HF + HCOOH (T = 280 °C, p = 15000 Pa) was studied in B3LYP-D3(BJ) saddle energies with OrbMol vibrations in Eyring rates (remark: the pressure is the additive's, beside 1,000 Pa of HF), where its additive-assisted fraction of the nitride etch rate equals 0.97, its log10 of the nitride etching rate in nm min⁻¹ equals -1.11 and its log₁₀ S (selectivity for nitride) equals 3.94.